Simulation summary

- Ga2InSc2N5 (#166), +1.5% biaxial strain in the (0001) plane: DFT-PBE volume 11.3 Å3/atom